| formula | space group | functional | result |
|---|---|---|---|
| Ru₂VSi | P4/mmm | PBEsol | energy of formation -0.54 eV per atom |
| AlNb₂Ta | P4/mmm | r2SCAN | calculated band gap 0.00 eV |